{"formula": "Ga4InP4Sb", "sg": "#8", "xc": "N12", "energy of mixing from In5P4Sb and Ga5P4Sb in the Cm structure [meV/atom]": 6.053}